Calculated properties

The reaction Si-O + CH3OH → Si-OCH3 + H-O of one molecule with one Si-O bond in organosilicate glass (SiCOH) with CH2 as a quarter of its bridges (modelled as Si32C16O48H32) (at one 1.64 Å bond picked for a low product, with the attacked Si bonded to 3 O and 1 C, and the leaving O to 2 Si at an angle of 135° to the bond, at the transition state) was studied in r²SCAN+rVV10 (remark: the glass is a bond-switching model), where its Bader charge on the attacked Si atom equals 3.13 e, its Bader charge on the leaving O atom equals -1.54 e, its net Bader charge on the reacting molecule's O equals -1.31 e and its AIM charge on the hydrogen atom being transferred equals 0.65 e.
Within r²SCAN+rVV10, the reaction Si-O + HCl → Si-Cl + H-O of one molecule with one Si-O bond in SiOₓ (amorphous, x = 1.5, cell formula Si44O66) (at one 1.66 Å bond picked for a low transition state, with the attacked Si bonded to 3 O and 1 Si, and the leaving O to 2 Si at an angle of 121° to the bond, in the product) (remark: the glass is a bond-switching model) is found to have a Bader charge on the attacked Si atom of 1.93 e, a Bader charge on the leaving O atom of -1.46 e, a net Bader charge on the reacting molecule's Cl of -0.76 e and an AIM charge on the hydrogen atom being transferred of 0.65 e.